Computed values

Hf1 Se4 Sn1 (space group C2/m, no. 12), nanosheet, 2-layer-thick film
functional: HSE06@PBE
calculated band gap: 1.23 eV

In1 Te1, v_Te^{×} center in a sheet, 36 atoms/cell
functional: r2SCAN+rVV10
CBM depth below vacuum: 4.60 eV

orthorhombic Sb2Se3 (space group Pnma, no. 62), nanosheet, 1L
functional: PBEsol+D3
remark: doubtful
hole effective mass mh* harmonically averaged over directions: 0.688 m0

Al3 Sn1 (space group I4/mmm, no. 139), (100) surface plane, slab thickness = 6.4 Å
functional: revPBE+SOC
remark: doubtful: it includes the strain energy of another functional's geometry
γ_surf: 0.43 J/m^2

Ca1 Si1 Sr1 (space group Pnma, no. 62), (010) surface plane, slab thickness = 7.3 Å
functional: DFT-PBE
remark: doubtful: it includes the strain energy of another functional's geometry
γ_surf: 0.87 J/m^2

In1 N3 Sc1 Y1 (space group Imm2, no. 44), (010) surface plane, slab thickness = 7.1 Å
functional: DFT-r2SCAN
γ_surf: 1.10 J/m^2

TiGeSi2N4O2 (space group P1)
functional: DFT-PBE
remark: doubtful
hole effective mass mh* harmonically averaged over directions: 1.831 m0

ordered PbS0.5Se0.25Te0.25 (space group Cm, no. 8)
functional: DFT-PBE
formation energy from the elements: -0.49 eV/atom

As2 Ca1 Mg2 (space group P-3m1, no. 164), Sn_As center, sublattice concentration 1/12
functional: DFT-PBE
calculated widest DOS gap near the Fermi level EF: 0.933 eV
calculated E_gap (HOMO-LUMO): 0.000 eV

In2 N1 P1 (space group P3m1, no. 156), (11-20) surface plane, slab thickness = 5.8 Å
functional: DFT-HSE06
CBM depth below vacuum: 4.41 eV

ordered Cd0.5Hg0.5S0.5Te0.5 (space group P3m1, no. 156), (11-20) surface plane, slab thickness = 6.5 Å
functional: RPBE
ionization potential (IP): 5.32 eV

MgZn4O5 (space group Cm)
functional: SevenNet-l3i5 (machine-learned potential)
formation energy from the elements: -1.67 eV/atom